substrate-free HfO2 film with a thickness of 6 cation layers, cut parallel to the (111) plane of the polar Pca21 crystal, polar axis c, 1 × (OH⁻ on +P face, H⁺ on −P face) per 45 Å² cell, 2 Y on Hf sites and 1 O vacancy per cell, dopants in the outermost cation plane on the positive side by one-shot HSE06 on r2SCAN+rVV10 orbitals and geometries (remark: not checked against measurements; includes a lasting rearrangement of the host) → E_sol vs. Y2O3 (bixbyite, consumed) and HfO2 (monoclinic, released) -0.932 eV per Y
substrate-free Hf0.5Zr0.5O2 film with a thickness of 6 cation layers, cut parallel to the (010) plane of the polar Pca21 crystal, polar axis c, Hf and Zr in alternate planes, 2×1 cell, bare, doped with 2 Y for Hf and 1 O vacancy per 53 Å² cell, dopants in the second cation layer by PBEsol on r2SCAN+rVV10 geometries (remark: not checked against measurements; includes a move of the O vacancy to the surface) → E_sol vs. Y2O3 (bixbyite, consumed) and HfO2 (monoclinic, released) -0.064 eV per Y, change in vacuum-level discontinuity on dopant incorporation (surface near the dopants minus remote surface) -0.83 eV
free-standing (110)-cut membrane of rutile-structured TiO2 (P42/mnm) comprising 6 cationic layers, bare 2×1 supercell of 38 Å² with 1 Y substituting for Ti and 1 interstitial H, dopants in the surface cation layer by r2SCAN on r2SCAN+rVV10 geometries (remark: not checked against measurements) → solution energy (taking up bixbyite Y2O3 and H2O and giving off rutile TiO2) 0.225 eV per Y, change in vacuum-level discontinuity on dopant incorporation (surface near the dopants minus remote surface) -1.24 eV
substrate-free ZrO2 film with a thickness of 6 cation layers, cut parallel to the (100) plane of the polar Pca21 crystal, polar axis c, 1×2 cell, bare, doped with 1 Y for Zr and 1 interstitial H per 51 Å² cell, dopants in the middle layers by r2SCAN on r2SCAN+rVV10 geometries (remark: not checked against measurements; the doped film is only metastable) → E_sol relative to bixbyite Y2O3 and H2O (taken up) and monoclinic ZrO2 (given off) 0.286 eV per Y, absolute value of the change in the vacuum potential jump on dopant incorporation 0.35 eV